Relaxed structures from a DFT study of Si on C's site at the Si core of the basal 30° Shockley partial in SiC (P63mc)

They can include metastable forms and reference structures, such as a clean host or a free molecule. Learned potentials proposed many of the starting structures, and made any amorphous part.

The defect in the perfect supercell (C447Si449, charge -2), relaxed in r2SCAN:
896
Lattice="18.6574 -20.1532 -1.5388 18.6574 20.1532 1.5388 0 0 12.3107" pbc="T T T"
C 17.742 -15.675 0.036
Si 15.97 -15.084 0.007
Si 21.342 -15.085 0.008
C 15.98 -13.204 0.002
C 21.331 -13.205 0.007
Si 14.206 -12.583 0.001
Si 19.548 -12.588 0.001
Si 24.88 -12.593 0.001
C 14.212 -10.692 0.003
C 19.548 -10.694 0.003
C 24.88 -10.698 0.003
Si 10.661 -10.075 0.003
Si 15.992 -10.071 0.003
Si 21.326 -10.071 0.003
Si 26.656 -10.076 0.003
C 10.661 -8.187 0.001
C 15.992 -8.184 0
C 21.324 -8.184 0.001
C 26.654 -8.188 0
Si 7.109 -7.561 0
Si 12.437 -7.555 0
Si 17.769 -7.553 0
Si 23.101 -7.555 0
Si 28.43 -7.559 0
C 7.109 -5.666 -0.003
C 12.437 -5.661 -0.003
C 17.767 -5.66 -0.003
C 23.098 -5.661 -0.003
C 28.427 -5.664 -0.003
Si 5.333 -5.045 -0.003
Si 10.661 -5.039 -0.003
Si 15.991 -5.037 -0.003
Si 21.321 -5.037 -0.003
Si 26.651 -5.039 -0.003
Si 31.981 -5.044 -0.003
C 5.335 -3.156 0
C 10.663 -3.15 0
C 26.651 -3.151 0
C 31.981 -3.155 0
C 15.993 -3.149 0
C 21.322 -3.149 0
Si 3.558 -2.531 0.001
Si 8.887 -2.52 0
Si 14.216 -2.518 0
Si 19.546 -2.518 0
Si 24.875 -2.519 0
Si 30.204 -2.521 0.001
C 35.492 -0.697 0.004
C 3.561 -0.632 0.003
C 8.891 -0.626 0.003
C 14.219 -0.625 0.003
C 19.547 -0.624 0.003
C 24.875 -0.625 0.003
C 30.204 -0.626 0.004
Si 5.34 -0.001 0.003
Si 10.667 -0.001 0.003
Si 15.995 -0.001 0.002
Si 21.323 -0.001 0.002
Si 26.651 -0.001 0.003
Si 31.981 -0.001 0.003
Si 17.645 -17.548 0.205
Si 20.441 -17.625 1.543
C 15.087 -15.734 1.542
C 20.432 -15.727 1.532
C 13.32 -13.221 1.539
C 18.661 -13.204 1.547
C 23.993 -13.222 1.541
Si 16.878 -12.584 1.542
Si 22.217 -12.583 1.544
C 11.549 -10.699 1.542
C 16.882 -10.692 1.543
C 22.216 -10.691 1.544
Si 13.325 -10.072 1.542
Si 18.66 -10.07 1.542
Si 23.993 -10.072 1.542
C 7.997 -8.19 1.539
C 13.326 -8.185 1.54
C 18.658 -8.183 1.539
C 23.99 -8.185 1.539
C 29.319 -8.19 1.539
Si 9.773 -7.558 1.539
Si 15.103 -7.554 1.539
Si 20.435 -7.553 1.539
Si 25.766 -7.556 1.539
C 9.773 -5.663 1.536
C 15.102 -5.66 1.536
C 20.432 -5.66 1.535
C 25.763 -5.662 1.535
C 31.092 -5.667 1.536
Si 7.996 -5.041 1.536
Si 13.325 -5.037 1.536
Si 18.656 -5.036 1.536
Si 23.986 -5.037 1.536
Si 29.316 -5.041 1.536
C 7.999 -3.152 1.539
C 29.316 -3.152 1.539
C 13.328 -3.149 1.539
C 18.657 -3.149 1.538
C 23.987 -3.15 1.538
Si 6.223 -2.522 1.539
Si 11.552 -2.519 1.539
Si 16.881 -2.518 1.539
Si 22.21 -2.518 1.539
Si 27.539 -2.52 1.539
Si 32.866 -2.526 1.542
C 6.227 -0.627 1.543
C 11.555 -0.625 1.542
C 16.883 -0.624 1.542
C 22.211 -0.625 1.542
C 27.539 -0.626 1.542
C 32.864 -0.63 1.546
Si 2.678 -0.009 1.545
Si 8.004 -0.001 1.542
Si 13.331 -0.001 1.541
Si 18.659 0 1.541
Si 23.987 -0.001 1.541
Si 29.314 -0.001 1.542
Si 34.641 -0.008 1.547
C 8.008 1.888 1.541
C 13.331 1.887 1.539
C 18.658 1.887 1.539
C 23.984 1.887 1.539
C 29.308 1.887 1.54
Si 9.782 2.519 1.539
Si 15.106 2.518 1.538
Si 20.433 2.518 1.538
Si 25.76 2.518 1.539
Si 31.082 2.519 1.541
C 4.456 4.418 1.541
C 9.777 4.413 1.536
C 15.104 4.412 1.535
C 20.432 4.412 1.535
C 25.76 4.413 1.535
C 31.088 4.416 1.536
Si 8.001 5.039 1.537
Si 13.328 5.036 1.536
Si 18.656 5.035 1.536
Si 23.984 5.036 1.536
Si 29.311 5.039 1.536
C 7.999 6.927 1.539
C 13.327 6.924 1.539
C 18.657 6.923 1.538
C 23.986 6.924 1.538
C 29.314 6.928 1.539
Si 11.551 7.556 1.539
Si 16.881 7.553 1.539
Si 22.21 7.554 1.539
Si 27.539 7.557 1.539
C 11.552 9.45 1.542
C 16.882 9.447 1.542
C 22.213 9.447 1.542
C 27.542 9.452 1.542
Si 13.328 10.073 1.542
Si 18.659 10.069 1.542
Si 23.99 10.071 1.541
C 13.326 11.96 1.539
C 18.658 11.956 1.539
C 23.991 11.958 1.539
Si 15.102 12.587 1.539
Si 20.435 12.585 1.539
C 15.099 14.48 1.536
C 20.435 14.478 1.536
Si 18.656 15.097 1.536
C 18.657 16.988 1.539
Si 16.85 17.583 1.54
Si 18.659 19.871 1.543
C 18.659 -18.266 1.608
Si 18.656 -15.084 1.554
C 0.916 -0.697 1.582
C 2.74 1.887 1.579
C 34.576 1.888 1.577
Si 4.493 2.519 1.565
Si 17.767 -17.633 3.111
C 17.764 -15.734 3.081
Si 15.984 -15.111 3.078
Si 21.325 -15.111 3.075
C 15.99 -13.222 3.078
C 21.326 -13.22 3.079
Si 14.212 -12.591 3.078
Si 19.551 -12.581 3.082
Si 24.881 -12.592 3.079
C 14.216 -10.697 3.081
C 19.551 -10.69 3.083
C 24.881 -10.698 3.081
Si 10.661 -10.076 3.081
Si 15.992 -10.071 3.081
Si 21.327 -10.068 3.082
Si 26.657 -10.075 3.08
C 10.662 -8.188 3.078
C 15.992 -8.184 3.078
C 21.324 -8.182 3.079
C 26.654 -8.188 3.078
Si 7.108 -7.56 3.078
Si 12.438 -7.555 3.078
Si 17.769 -7.553 3.077
Si 23.101 -7.554 3.078
Si 28.43 -7.558 3.078
C 7.108 -5.666 3.075
C 12.437 -5.661 3.075
C 17.767 -5.659 3.074
C 23.098 -5.66 3.074
C 28.427 -5.664 3.074
Si 5.332 -5.044 3.075
Si 10.661 -5.039 3.075
Si 15.991 -5.037 3.075
Si 21.321 -5.036 3.075
Si 26.651 -5.039 3.075
Si 31.98 -5.044 3.076
C 5.336 -3.155 3.078
C 10.664 -3.151 3.077
C 26.651 -3.151 3.077
C 31.979 -3.155 3.08
C 15.993 -3.149 3.077
C 21.322 -3.149 3.077
Si 3.561 -2.527 3.08
Si 8.888 -2.52 3.078
Si 14.217 -2.518 3.078
Si 19.546 -2.518 3.078
Si 24.875 -2.519 3.078
Si 30.202 -2.522 3.079
C 3.567 -0.631 3.084
C 8.891 -0.626 3.081
C 14.219 -0.625 3.08
C 19.547 -0.624 3.08
C 24.875 -0.625 3.081
C 30.2 -0.628 3.083
C 35.538 -0.631 3.082
Si 5.344 -0.003 3.085
Si 10.668 -0.001 3.08
Si 15.995 -0.001 3.08
Si 21.323 -0.001 3.08
Si 26.65 -0.001 3.08
Si 31.974 -0.003 3.084
C 5.366 1.886 3.095
C 10.669 1.887 3.079
C 15.994 1.887 3.078
C 21.321 1.887 3.078
C 26.646 1.887 3.078
C 31.948 1.886 3.093
Si 7.13 2.519 3.086
Si 12.444 2.518 3.078
Si 17.77 2.517 3.077
Si 23.096 2.518 3.077
Si 28.421 2.518 3.078
Si 33.71 2.52 3.1
C 7.116 4.415 3.077
C 12.44 4.412 3.074
C 17.768 4.412 3.074
C 23.096 4.412 3.074
C 28.423 4.414 3.074
Si 5.34 5.043 3.079
Si 10.664 5.037 3.075
Si 15.992 5.035 3.075
Si 21.32 5.035 3.075
Si 26.647 5.037 3.075
Si 31.971 5.043 3.078
C 10.663 6.926 3.078
C 15.992 6.923 3.077
C 21.322 6.923 3.077
C 26.65 6.926 3.078
Si 8.887 7.558 3.078
Si 14.216 7.554 3.078
Si 19.546 7.553 3.078
Si 24.875 7.555 3.078
Si 30.202 7.561 3.079
C 14.216 9.448 3.081
C 19.548 9.447 3.081
C 24.878 9.449 3.081
C 8.887 9.452 3.081
Si 10.664 10.075 3.08
Si 15.993 10.07 3.081
Si 21.325 10.07 3.08
Si 26.654 10.075 3.081
C 15.991 11.957 3.079
C 21.325 11.957 3.079
Si 12.438 12.592 3.078
Si 17.768 12.584 3.078
Si 23.103 12.587 3.077
C 17.765 14.477 3.076
C 23.104 14.479 3.074
Si 15.986 15.096 3.08
Si 21.328 15.095 3.075
C 15.982 16.978 3.088
C 21.337 16.977 3.08
Si 19.561 17.582 3.103
C 18.661 -18.269 4.617
Si 20.439 -17.634 4.616
C 15.093 -15.737 4.613
C 20.433 -15.736 4.613
Si 18.656 -15.106 4.614
C 13.323 -13.224 4.617
C 18.66 -13.217 4.616
C 23.992 -13.224 4.616
Si 16.881 -12.589 4.617
Si 22.216 -12.59 4.617
C 11.55 -10.699 4.62
C 16.883 -10.695 4.62
C 22.216 -10.696 4.619
Si 13.327 -10.074 4.619
Si 18.66 -10.068 4.619
Si 23.992 -10.073 4.619
C 7.997 -8.19 4.617
C 13.327 -8.186 4.617
C 18.657 -8.181 4.617
C 23.989 -8.185 4.617
C 29.319 -8.19 4.617
Si 9.773 -7.558 4.616
Si 15.103 -7.554 4.616
Si 20.435 -7.552 4.616
Si 25.766 -7.557 4.616
C 9.773 -5.664 4.613
C 15.102 -5.66 4.613
C 20.432 -5.659 4.613
C 25.762 -5.662 4.613
C 31.091 -5.666 4.614
Si 7.996 -5.041 4.614
Si 13.326 -5.037 4.614
Si 18.656 -5.036 4.614
Si 23.986 -5.037 4.613
Si 29.315 -5.041 4.614
C 8 -3.153 4.617
C 29.315 -3.152 4.617
C 13.328 -3.15 4.616
C 18.657 -3.148 4.616
C 23.986 -3.149 4.616
Si 6.224 -2.523 4.618
Si 11.552 -2.519 4.617
Si 16.881 -2.518 4.617
Si 22.21 -2.518 4.617
Si 27.538 -2.52 4.617
Si 32.869 -2.522 4.618
C 0.893 -0.633 4.623
C 6.23 -0.629 4.622
C 11.556 -0.625 4.619
C 16.883 -0.624 4.619
C 22.211 -0.625 4.619
C 27.537 -0.626 4.62
C 32.869 -0.626 4.621
Si 2.671 -0.003 4.619
Si 8.005 -0.002 4.621
Si 13.331 -0.001 4.619
Si 18.659 0 4.619
Si 23.986 -0.001 4.619
Si 29.312 -0.001 4.621
Si 34.647 -0.001 4.621
C 2.674 1.889 4.618
C 8.013 1.887 4.622
C 13.332 1.887 4.617
C 18.658 1.887 4.617
C 23.983 1.887 4.616
C 29.301 1.887 4.621
C 34.639 1.891 4.623
Si 4.453 2.518 4.619
Si 9.785 2.518 4.619
Si 15.107 2.518 4.616
Si 20.433 2.518 4.616
Si 25.758 2.518 4.616
Si 31.072 2.52 4.624
C 4.445 4.415 4.613
C 9.777 4.413 4.614
C 15.104 4.412 4.613
C 20.432 4.412 4.613
C 25.759 4.413 4.613
C 31.083 4.416 4.616
Si 8.002 5.039 4.615
Si 13.328 5.036 4.614
Si 18.656 5.035 4.614
Si 23.983 5.036 4.613
Si 29.308 5.039 4.615
C 8 6.928 4.617
C 13.328 6.924 4.616
C 18.657 6.923 4.616
C 23.986 6.924 4.616
C 29.314 6.928 4.617
Si 11.552 7.556 4.617
Si 16.881 7.553 4.617
Si 22.21 7.554 4.617
Si 27.538 7.558 4.617
C 11.552 9.45 4.62
C 16.882 9.447 4.62
C 22.213 9.448 4.62
C 27.542 9.452 4.62
Si 13.328 10.073 4.619
Si 18.659 10.07 4.62
Si 23.989 10.072 4.62
C 13.325 11.96 4.617
C 18.658 11.957 4.618
C 23.99 11.96 4.618
Si 15.102 12.587 4.619
Si 20.435 12.586 4.617
C 15.097 14.479 4.618
C 20.433 14.479 4.614
Si 18.653 15.095 4.619
C 18.652 16.977 4.628
Si 16.879 17.622 4.618
Si 18.659 20.144 4.625
Si 17.768 -17.633 6.122
C 17.764 -15.733 6.145
Si 15.984 -15.111 6.15
Si 21.324 -15.11 6.152
C 15.99 -13.221 6.155
C 21.326 -13.22 6.153
Si 14.212 -12.591 6.156
Si 19.551 -12.581 6.152
Si 24.881 -12.592 6.154
C 14.216 -10.697 6.159
C 19.551 -10.69 6.156
C 24.881 -10.698 6.158
Si 10.661 -10.076 6.158
Si 15.993 -10.071 6.157
Si 21.327 -10.068 6.156
Si 26.657 -10.076 6.158
C 10.662 -8.188 6.156
C 15.992 -8.184 6.155
C 21.324 -8.182 6.155
C 26.654 -8.188 6.156
Si 7.108 -7.56 6.155
Si 12.438 -7.556 6.155
Si 17.769 -7.553 6.155
Si 23.101 -7.554 6.155
Si 28.43 -7.559 6.155
C 7.107 -5.665 6.152
C 12.437 -5.662 6.152
C 17.767 -5.659 6.152
C 23.098 -5.66 6.152
C 28.427 -5.664 6.152
Si 5.33 -5.043 6.152
Si 10.661 -5.039 6.152
Si 15.991 -5.037 6.153
Si 21.321 -5.036 6.152
Si 26.651 -5.039 6.153
Si 31.98 -5.042 6.153
C 5.333 -3.154 6.155
C 10.664 -3.151 6.155
C 26.65 -3.151 6.155
C 31.98 -3.153 6.156
C 15.993 -3.149 6.155
C 21.322 -3.149 6.155
Si 3.557 -2.523 6.156
Si 8.889 -2.521 6.156
Si 14.217 -2.518 6.156
Si 19.546 -2.518 6.155
Si 24.874 -2.519 6.156
Si 30.204 -2.521 6.156
C 3.56 -0.627 6.159
C 8.894 -0.627 6.158
C 14.219 -0.625 6.158
C 19.547 -0.624 6.158
C 24.873 -0.625 6.158
C 30.203 -0.626 6.159
C 35.538 -0.627 6.159
Si 0.003 -0.005 6.158
Si 5.338 -0.003 6.158
Si 10.669 -0.001 6.158
Si 15.995 -0.001 6.158
Si 21.323 -0.001 6.158
Si 26.648 -0.001 6.158
Si 31.979 -0.001 6.159
C 5.341 1.887 6.156
C 10.673 1.887 6.156
C 15.995 1.887 6.156
C 21.321 1.887 6.156
C 26.642 1.887 6.156
C 31.97 1.889 6.156
Si 7.118 2.518 6.155
Si 12.446 2.518 6.155
Si 17.77 2.517 6.155
Si 23.096 2.518 6.155
Si 28.414 2.519 6.155
Si 33.747 2.52 6.156
C 7.111 4.414 6.152
C 12.441 4.412 6.152
C 17.768 4.412 6.152
C 23.096 4.412 6.152
C 28.42 4.414 6.152
Si 5.334 5.04 6.152
Si 10.666 5.038 6.152
Si 15.992 5.035 6.152
Si 21.32 5.035 6.152
Si 26.646 5.038 6.153
Si 31.974 5.041 6.153
C 10.664 6.926 6.155
C 15.992 6.923 6.155
C 21.322 6.923 6.155
C 26.649 6.926 6.155
Si 8.888 7.559 6.156
Si 14.216 7.554 6.156
Si 19.546 7.553 6.156
Si 24.874 7.556 6.156
Si 30.203 7.559 6.156
C 14.217 9.448 6.159
C 19.548 9.446 6.159
C 24.878 9.45 6.159
C 8.888 9.453 6.158
Si 10.664 10.075 6.158
Si 15.993 10.07 6.159
Si 21.324 10.071 6.158
Si 26.654 10.075 6.158
C 15.991 11.957 6.157
C 21.324 11.958 6.157
Si 12.437 12.592 6.156
Si 17.767 12.585 6.157
Si 23.1 12.591 6.155
C 17.763 14.477 6.155
C 23.099 14.485 6.152
Si 15.988 15.107 6.154
Si 21.322 15.107 6.153
C 15.989 16.997 6.157
C 21.324 16.996 6.156
Si 19.547 17.625 6.159
C 18.66 -18.265 7.626
Si 20.441 -17.624 7.69
C 15.086 -15.734 7.685
C 20.432 -15.727 7.694
Si 18.656 -15.084 7.673
C 13.32 -13.221 7.694
C 18.661 -13.204 7.686
C 23.993 -13.222 7.692
Si 16.879 -12.584 7.693
Si 22.217 -12.583 7.689
C 11.549 -10.699 7.697
C 16.882 -10.692 7.696
C 22.216 -10.691 7.694
Si 13.326 -10.072 7.696
Si 18.66 -10.07 7.696
Si 23.993 -10.072 7.696
C 7.997 -8.19 7.694
C 13.326 -8.185 7.694
C 18.658 -8.183 7.695
C 23.99 -8.185 7.694
C 29.318 -8.19 7.695
Si 9.773 -7.558 7.694
Si 15.103 -7.555 7.694
Si 20.435 -7.553 7.694
Si 25.766 -7.556 7.694
C 9.773 -5.664 7.69
C 15.102 -5.66 7.691
C 20.433 -5.66 7.691
C 25.762 -5.662 7.691
C 31.091 -5.666 7.69
Si 7.996 -5.041 7.691
Si 13.326 -5.037 7.691
Si 18.656 -5.036 7.691
Si 23.986 -5.037 7.691
Si 29.315 -5.041 7.691
C 8 -3.153 7.693
C 29.315 -3.152 7.694
C 13.328 -3.15 7.694
C 18.657 -3.148 7.694
C 23.986 -3.15 7.694
Si 6.224 -2.523 7.693
Si 11.552 -2.519 7.694
Si 16.881 -2.518 7.694
Si 22.21 -2.518 7.694
Si 27.538 -2.52 7.694
Si 32.869 -2.522 7.694
C 0.893 -0.633 7.695
C 6.23 -0.629 7.695
C 11.556 -0.626 7.697
C 16.883 -0.624 7.697
C 22.211 -0.625 7.697
C 27.537 -0.626 7.697
C 32.87 -0.626 7.697
Si 2.671 -0.003 7.697
Si 8.005 -0.002 7.695
Si 13.331 -0.001 7.697
Si 18.659 0 7.697
Si 23.986 -0.001 7.697
Si 29.312 -0.001 7.696
Si 34.647 -0.001 7.697
C 2.674 1.889 7.693
C 8.013 1.887 7.689
C 13.332 1.887 7.695
C 18.658 1.887 7.695
C 23.983 1.887 7.695
C 29.301 1.888 7.691
C 34.639 1.891 7.69
Si 4.453 2.519 7.691
Si 9.784 2.518 7.691
Si 15.107 2.518 7.694
Si 20.433 2.518 7.694
Si 25.758 2.518 7.695
Si 31.071 2.52 7.688
C 4.445 4.415 7.69
C 9.778 4.413 7.69
C 15.104 4.412 7.691
C 20.432 4.412 7.691
C 25.759 4.413 7.691
C 31.082 4.416 7.689
Si 8.002 5.039 7.69
Si 13.328 5.036 7.691
Si 18.656 5.035 7.691
Si 23.983 5.036 7.691
Si 29.308 5.039 7.691
C 8 6.928 7.693
C 13.328 6.924 7.694
C 18.657 6.923 7.694
C 23.986 6.924 7.694
C 29.314 6.928 7.694
Si 11.552 7.557 7.695
Si 16.881 7.553 7.694
Si 22.21 7.554 7.694
Si 27.538 7.558 7.694
C 16.882 9.446 7.697
C 22.213 9.448 7.697
C 11.552 9.45 7.697
C 27.542 9.452 7.697
Si 13.328 10.073 7.697
Si 18.659 10.069 7.697
Si 23.989 10.073 7.697
C 13.326 11.961 7.695
C 18.658 11.956 7.695
C 23.989 11.961 7.694
Si 15.102 12.589 7.694
Si 20.434 12.589 7.694
C 15.098 14.485 7.691
C 20.432 14.484 7.691
Si 18.654 15.105 7.691
C 18.656 16.995 7.694
Si 16.879 17.63 7.695
Si 17.644 -17.548 9.027
C 17.742 -15.675 9.191
Si 15.969 -15.084 9.221
Si 21.342 -15.085 9.22
C 15.98 -13.204 9.231
C 21.331 -13.205 9.225
Si 14.206 -12.583 9.233
Si 19.548 -12.587 9.233
Si 24.88 -12.593 9.232
C 14.212 -10.692 9.236
C 19.548 -10.694 9.237
C 24.88 -10.698 9.236
Si 10.661 -10.075 9.236
Si 15.992 -10.071 9.236
Si 21.326 -10.071 9.235
Si 26.656 -10.076 9.236
C 10.662 -8.187 9.233
C 15.992 -8.184 9.234
C 21.324 -8.184 9.233
C 26.654 -8.188 9.233
Si 7.109 -7.56 9.232
Si 12.438 -7.555 9.232
Si 17.769 -7.554 9.233
Si 23.1 -7.555 9.233
Si 28.43 -7.559 9.233
C 7.108 -5.666 9.229
C 12.437 -5.661 9.229
C 17.767 -5.66 9.23
C 23.098 -5.661 9.23
C 28.427 -5.664 9.23
Si 5.332 -5.044 9.23
Si 10.661 -5.039 9.23
Si 15.991 -5.037 9.23
Si 21.321 -5.037 9.23
Si 26.651 -5.039 9.23
Si 31.98 -5.044 9.229
C 5.336 -3.155 9.232
C 10.664 -3.151 9.233
C 26.651 -3.151 9.233
C 31.979 -3.155 9.231
C 15.993 -3.149 9.233
C 21.322 -3.149 9.233
Si 3.561 -2.527 9.231
Si 8.888 -2.52 9.233
Si 14.217 -2.519 9.233
Si 19.546 -2.518 9.233
Si 24.875 -2.519 9.233
Si 30.202 -2.522 9.233
C 3.566 -0.631 9.233
C 8.891 -0.626 9.236
C 14.219 -0.625 9.236
C 19.547 -0.624 9.236
C 24.875 -0.625 9.236
C 30.2 -0.628 9.235
C 35.538 -0.631 9.237
Si 5.344 -0.004 9.231
Si 10.668 -0.001 9.235
Si 15.995 -0.001 9.236
Si 21.323 -0.001 9.236
Si 26.65 -0.001 9.236
Si 31.974 -0.003 9.233
C 5.366 1.885 9.216
C 10.669 1.887 9.233
C 15.994 1.887 9.233
C 21.321 1.887 9.234
C 26.646 1.887 9.234
C 31.948 1.886 9.22
Si 7.13 2.519 9.224
Si 12.444 2.518 9.233
Si 17.77 2.517 9.233
Si 23.096 2.518 9.233
Si 28.421 2.518 9.233
Si 33.71 2.52 9.21
C 7.116 4.415 9.227
C 12.44 4.412 9.229
C 17.768 4.412 9.23
C 23.096 4.412 9.23
C 28.423 4.414 9.23
Si 5.34 5.043 9.226
Si 10.664 5.037 9.23
Si 15.992 5.035 9.23
Si 21.32 5.035 9.23
Si 26.647 5.037 9.23
Si 31.971 5.043 9.227
C 10.663 6.926 9.233
C 15.992 6.923 9.233
C 21.322 6.923 9.233
C 26.65 6.926 9.233
Si 8.887 7.558 9.233
Si 14.216 7.554 9.233
Si 19.546 7.553 9.233
Si 24.875 7.556 9.233
Si 30.202 7.561 9.233
C 14.217 9.448 9.236
C 19.548 9.447 9.236
C 24.878 9.449 9.236
C 8.887 9.452 9.236
Si 10.664 10.075 9.236
Si 15.993 10.07 9.235
Si 21.325 10.071 9.235
Si 26.654 10.075 9.236
C 15.991 11.957 9.233
C 21.324 11.959 9.233
Si 12.437 12.592 9.233
Si 17.767 12.585 9.231
Si 23.1 12.591 9.233
C 17.763 14.477 9.226
C 23.099 14.485 9.229
Si 15.988 15.107 9.229
Si 21.322 15.107 9.23
C 15.989 16.997 9.232
C 21.325 16.996 9.232
Si 19.547 17.625 9.231
C 0.916 -0.697 10.736
C 2.74 1.888 10.733
C 34.575 1.889 10.735
Si 4.492 2.519 10.745
Si 18.66 -18.286 10.772
Si 20.682 -17.548 10.773
C 15.1 -15.727 10.769
C 20.481 -15.676 10.768
Si 18.656 -15.128 10.769
C 13.321 -13.221 10.772
C 18.658 -13.228 10.772
C 23.992 -13.223 10.772
Si 16.879 -12.588 10.772
Si 22.217 -12.585 10.772
C 11.549 -10.699 10.775
C 16.883 -10.694 10.775
C 22.216 -10.693 10.775
Si 13.324 -10.07 10.775
Si 18.659 -10.07 10.774
Si 23.992 -10.073 10.774
C 7.997 -8.19 10.772
C 13.326 -8.183 10.772
C 18.658 -8.183 10.772
C 23.99 -8.185 10.772
C 29.319 -8.19 10.772
Si 9.773 -7.558 10.772
Si 15.103 -7.554 10.772
Si 20.435 -7.554 10.772
Si 25.766 -7.556 10.772
C 9.773 -5.663 10.768
C 15.102 -5.66 10.768
C 20.433 -5.66 10.768
C 25.763 -5.662 10.769
C 31.092 -5.667 10.768
Si 7.996 -5.041 10.769
Si 13.325 -5.037 10.769
Si 18.656 -5.037 10.769
Si 23.986 -5.038 10.769
Si 29.316 -5.041 10.769
C 7.999 -3.152 10.771
C 29.316 -3.152 10.772
C 13.328 -3.149 10.772
C 18.657 -3.149 10.771
C 23.987 -3.15 10.772
Si 6.223 -2.522 10.772
Si 11.552 -2.519 10.772
Si 16.881 -2.518 10.772
Si 22.21 -2.518 10.772
Si 27.539 -2.52 10.772
Si 32.866 -2.526 10.77
C 6.227 -0.627 10.774
C 11.555 -0.625 10.775
C 16.883 -0.625 10.775
C 22.211 -0.625 10.775
C 27.539 -0.626 10.775
C 32.864 -0.63 10.772
Si 2.678 -0.009 10.772
Si 8.004 -0.001 10.774
Si 13.331 -0.001 10.774
Si 18.659 0 10.774
Si 23.987 -0.001 10.774
Si 29.314 -0.001 10.775
Si 34.641 -0.008 10.771
C 8.008 1.888 10.77
C 13.331 1.887 10.772
C 18.658 1.887 10.772
C 23.984 1.887 10.772
C 29.308 1.887 10.773
Si 9.782 2.519 10.771
Si 15.106 2.518 10.771
Si 20.433 2.518 10.772
Si 25.76 2.518 10.772
Si 31.082 2.519 10.77
C 4.456 4.418 10.763
C 9.777 4.413 10.768
C 15.104 4.412 10.768
C 20.432 4.412 10.768
C 25.76 4.413 10.769
C 31.088 4.415 10.768
Si 8.001 5.039 10.768
Si 13.328 5.036 10.769
Si 18.656 5.035 10.769
Si 23.984 5.036 10.769
Si 29.312 5.039 10.769
C 7.999 6.927 10.771
C 13.327 6.924 10.772
C 18.657 6.923 10.771
C 23.986 6.924 10.771
C 29.314 6.928 10.771
Si 11.551 7.556 10.772
Si 16.881 7.554 10.772
Si 22.21 7.554 10.772
Si 27.539 7.557 10.772
C 11.552 9.45 10.775
C 16.882 9.447 10.775
C 22.213 9.447 10.774
C 27.542 9.451 10.775
Si 13.328 10.072 10.774
Si 18.659 10.07 10.774
Si 23.989 10.072 10.774
C 13.325 11.96 10.772
C 18.658 11.957 10.771
C 23.99 11.96 10.771
Si 15.102 12.587 10.77
Si 20.435 12.586 10.771
C 15.097 14.479 10.765
C 20.433 14.48 10.768
Si 18.653 15.095 10.764
C 18.652 16.977 10.761
Si 16.879 17.622 10.772
Si 18.659 20.144 10.77
C 5.35 1.89 12.311
C 10.668 1.887 12.311
C 15.994 1.887 12.311
C 21.321 1.887 12.311
C 26.647 1.887 12.311
C 31.972 1.89 12.312
Si 7.124 2.519 12.311
Si 12.443 2.518 12.31
Si 17.77 2.517 12.31
Si 23.097 2.518 12.31
Si 28.422 2.518 12.311
Si 33.747 2.529 12.311
C 7.115 4.414 12.307
C 12.44 4.412 12.307
C 17.768 4.412 12.307
C 23.096 4.412 12.307
C 28.424 4.413 12.308
Si 5.339 5.041 12.308
Si 10.664 5.037 12.308
Si 15.991 5.035 12.308
Si 21.32 5.035 12.308
Si 26.648 5.037 12.308
Si 31.976 5.042 12.308
C 10.663 6.926 12.31
C 15.992 6.923 12.31
C 21.322 6.923 12.31
C 26.651 6.926 12.31
Si 8.887 7.558 12.311
Si 14.216 7.554 12.311
Si 19.546 7.553 12.311
Si 24.875 7.555 12.311
Si 30.202 7.56 12.311
C 14.216 9.448 12.314
C 19.548 9.447 12.314
C 24.878 9.449 12.313
C 8.887 9.452 12.314
Si 10.663 10.075 12.313
Si 15.993 10.07 12.313
Si 21.325 10.07 12.313
Si 26.654 10.075 12.313
C 15.991 11.957 12.311
C 21.325 11.957 12.311
Si 12.438 12.592 12.31
Si 17.768 12.584 12.31
Si 23.103 12.587 12.31
C 17.765 14.477 12.306
C 23.104 14.479 12.307
Si 15.986 15.096 12.303
Si 21.329 15.095 12.307
C 15.982 16.978 12.301
C 21.337 16.977 12.309
Si 19.562 17.582 12.287
